Simulation summary

According to PBEsol ΔSCF on HSE06 geometries, an N atom (bonded to 1 Si at 1.76 Å and 3 Ga at 1.98 to 2.04 Å; bonded to the added Si; 1.4 Å into the GaN from the interface at the Ga face (0001) of GaN) at a Ga dangling bond (backed by three N) with Si in place of the Ga (charge +1; spin moment 1 μB; 0.9 Å into the GaN from the interface at the Ga face (0001) of GaN) in a stack of SiO<sub>2</sub>/GaN stack with interfaces on the polar GaN faces (remark: atoms' shifts narrowly missed their lab check; one small model of the interface) has an initial-state N 1s binding energy shift relative to the same atom in the defect-free structure of 0.94 eV and a final-state (screening) contribution to the N 1s binding energy shift relative to the same atom in the defect-free structure of 0.01 eV.